- β-Si₃N₄ [P6₃/m], Hf_Si-B_Si complex, charge state 0, C1 symmetry, close to Cs: HSE06 at r2SCAN's lattice ⟨d(B–N)⟩ over 3 N neighbors of the defect B 1.571 Å